formula, space group, case, method, volume change at 26.2% tensile strain [%]
hexagonal AlN, P6_3mc, "wurtzite structure, in tension along [2-1-13], other stresses relaxed", r2SCAN, 9.0